Simulation summary

compound  system  functional  remark  result
otherwise H-covered 2×1 Si(001) under an in-plane strain of −3.0%  reaction Cl* + H* → HCl(g) (recombinative desorption; both atoms leave one Si atom) with both atoms from the first of two neighbouring top atoms that aren't dimerised (SiH-Cl and SiH-H), 2.22 nm² slab cell  rev-vdW-DF2//r²SCAN+rVV10  not checked against measurements  ΔE to the non-interacting products (reaction energy) 2.11 eV; energy of reaction to the adsorbed products (desorption not included) 1.85 eV; product desorption energy 0.26 eV
bond scission in TiF3* yielding TiF2* + F* on TiSi2(111) (Strukturbericht C54, Si-terminated, 8.8 preadsorbed Si* per nm²)  simulation cell of 1.36 nm² in the surface plane  RPBE//rev-vdW-DF2  this method puts whole depositions too far uphill  reaction energy for separately adsorbed reactants and products 0.02 eV
OH-terminated amorphous HfO2 (6.7 OH nm⁻²)  reaction C3H9Si* + H2O → C3H10OSi + H* at a full inhibitor layer of (dimethylamino)trimethylsilane (bound by SiMe3(NMe2) + H* → SiC3H9* + C2H7N; 2.5 per nm²), lateral cell area: 1.19 nm²  r²SCAN+rVV10  this method missed its lab check on layers' densities and losses; one patch of a glass that a learned potential made  reaction energy from the separated reactants to the adsorbed products -0.32 eV; reaction energy from the separated reactants to the separated products 0.43 eV; by-product desorption energy 0.75 eV
the reaction NbI2* → NbI* + I* on Si-terminated NbSi2(10-12)  -  r²SCAN+rVV10//rev-vdW-DF2  this method puts whole depositions too far uphill; the surface itself rearranges  reaction energy for separately adsorbed reactants and products 0.03 eV
the reaction O2* → 2 O* on Ir(111) precovered with 1.2 (EtCp) per nm²  1.61 nm² cell  r²SCAN+rVV10//rev-vdW-DF2  not checked against measurements  reaction energy for separately adsorbed reactants and products -2.36 eV
reaction OH* → H* + O* on Si-terminated ZrSi2(021) (axes c < a < b)  -  optB88-vdW//rev-vdW-DF2  not checked against measurements  reaction energy for separately adsorbed reactants and products -0.68 eV
step in which adsorbed CH2C(C)C(CH3)CO and adsorbed O react to give adsorbed CHC(C)C(CH3)CO and adsorbed OH on Ru(10-15)  -  RPBE//rev-vdW-DF2  not checked against measurements  reaction energy for separately adsorbed reactants and products 0.26 eV
reaction MoHCp2* → MoH(Cp)* + (Cp)* on Si-terminated hexagonal MoSi2(10-11)  -  RPBE//rev-vdW-DF2  this method puts whole depositions too far uphill; the surface itself rearranges  reaction energy for separately adsorbed reactants and products -1.30 eV
amorphous SiOCN (hydrogen content 11 at.%, cell composition Si40O40N18C10H14)  reaction Si-C + NH3 → Si-NH2 + H-C of one molecule with one Si-C bond, averaged over 3 representative bonds  PBE0-D3(BJ) on r²SCAN+rVV10 geometries  the same calculation in r2SCAN+rVV10 missed its lab check on reaction energies; the glass is a bond-switching model  ΔE_rxn (vs. free molecule + empty glass, negative = favourable) 0.60 eV
reaction CH4* → CH3* + H* on Al/Ni-terminated NiAl(110) precovered with 8.5 CH3 per nm²  simulation cell of 0.94 nm² in the surface plane  rev-vdW-DF2  not checked against measurements  reaction energy for separately adsorbed reactants and products 1.52 eV
OH-terminated a-WO3 (4.1 OH/nm²) as a model for tungsten native oxide  reaction HfCp2Cl2 → Hf(C5H5)2Cl* + Cl* (HfCp2Cl2 = dichlorobis(cyclopentadienyl)hafnium), lateral cell area: 1.46 nm²  r²SCAN+rVV10  not checked against measurements; one patch of a glass that a learned potential made  reaction energy from the separated reactants to the adsorbed products -0.95 eV
reaction CpH* → (Cp)* + H* on Sc/Si-terminated ScSi(010) (axes c < a < b)  -  optB88-vdW//rev-vdW-DF2  not checked against measurements  reaction energy for separately adsorbed reactants and products -1.03 eV
bare Cu(111)  reaction HfCp(NMe2)3 → C11H22HfN3* + H* (by C-H scission; HfCp(NMe2)3 = (cyclopentadienyl)tris(dimethylamido)hafnium) at a full inhibitor layer of acetylacetone (enol) (bound by Hacac → C5H7O2* + ½ H2; 2.7 per nm²), 1.48 nm² cell  r²SCAN+rVV10  not checked against measurements; a product has no bond to the surface, and might desorb; the inhibitors move aside, over an unknown barrier  reaction energy from the separated reactants to the adsorbed products 0.44 eV
bare Mo(110)  reaction MoO2Br2 → MoO2Br* + Br* at a full inhibitor layer of (dimethylamino)trimethylsilane (bound by SiMe3(NMe2) → SiC5H14N* + ½ H2; 2.0 per nm²), less one molecule per cell,, 1.54 nm² cell  rev-vdW-DF2//r²SCAN+rVV10  not checked against measurements; other bonds change too  reaction energy from the separated reactants to the adsorbed products -5.35 eV
reaction WO2Cl2* + SiH3* → WO2Cl* + SiH3Cl* on the Si-terminated tetragonal WSi2(112) surface  -  r²SCAN+rVV10//rev-vdW-DF2  this method puts whole depositions too far uphill  reaction energy for separately adsorbed reactants and products 0.40 eV
surface reaction Co(CH2CCH2)(CO)3_ads → Co(CH2CCH2)(CO)2_ads + CO_ads over Co(0001)  -  r²SCAN+rVV10//rev-vdW-DF2  this method puts whole depositions too far uphill; its magnetic state may differ from rev-vdW-DF2's  reaction energy for separately adsorbed reactants and products 0.06 eV
β-Si3N4(0001) with 6.0 NH2 and 6.0 NH per nm²  etch step (*N)2ZrF2 + HCl(g) → (*N)ZrClF2 + *NH (HCl breaking the Zr-N back bond; once the site has reacted with 1 HF; Zr in place of the reacting Si atom; the site also has a dative bond to *NH; the site also has a dative bond to *NH2), 1.50 nm² cell  HSE06-D3(BJ)//r²SCAN+rVV10  not checked against measurements; other bonds change too  energy of reaction from isolated reactants to product at the most favorable site sampled -1.22 eV
*SiHI3 → *SiHI2 + *I on Mo3Si(110) (Si-terminated)  -  rev-vdW-DF2  not checked against measurements  reaction energy for separately adsorbed reactants and products -0.45 eV
the reaction Rh(acac)* → Rh(CH3C(O)CHC(CH2)O)* + H* on Si-terminated MnP-type RhSi(011) (axes b < a < c)  acac: acetylacetonate  optB88-vdW//rev-vdW-DF2  this method puts whole depositions too far uphill  reaction energy for separately adsorbed reactants and products 0.50 eV
the reaction HCOOH* → CHOH* + O* on W(110)  -  r²SCAN+rVV10//rev-vdW-DF2  not checked against measurements  reaction energy for separately adsorbed reactants and products -1.36 eV
bond scission in Ta(NH2)Cl* to give TaCl* and NH2* on the N-terminated ε-TaN(10-11) slab  -  r²SCAN+rVV10//rev-vdW-DF2  this method puts whole depositions too far uphill  reaction energy for separately adsorbed reactants and products -0.05 eV
*CNH2 → *CNH + *H on RuAl(100) (Al-terminated)  -  optB88-vdW//rev-vdW-DF2  not checked against measurements  reaction energy for separately adsorbed reactants and products -0.50 eV
CH3C* dissociation to CH2C* + H* at the (211) surface of rhodium  -  optB88-vdW//rev-vdW-DF2  not checked against measurements  reaction energy for separately adsorbed reactants and products 0.05 eV
OH-terminated amorphous Al2O3 (7.2 OH nm⁻²)  reaction C2H5S* + H* → EtSH at a full inhibitor layer of ethanethiol (bound by EtSH + OH* → C2H5S* + H2O; 4.5 per nm²), lateral cell area: 1.11 nm²  HSE06-D3(BJ)//r²SCAN+rVV10  r2SCAN+rVV10 missed its lab check on layers' densities and losses; one patch of a glass that a learned potential made; the slab has a lower form  reaction energy to the adsorbed products 0.77 eV; energy change of reaction, with the gaseous product released from the surface 1.92 eV; by-product desorption energy 1.15 eV